First-principles data

formula, theory, shortest bond from adsorbate C to surface Mo [Å], shortest bond from adsorbate H to surface Mo [Å], longest C-C bond length within the adsorbate [Å]
cyclo-C(CHCH)CHCHCHCHCH adsorbed on Mo(111), rev-vdW-DF2, 2.15, 2.14, 1.49